First-principles data

Formula	Space group	Functional	Resistivity times mean free path along worst axis [×10⁻¹⁶ Ω m²]
monoclinic Ba6IrAg2Au	No. 14	r²SCAN	70.4
monoclinic Bi2AsSe	No. 13	r2SCAN+rVV10	18.8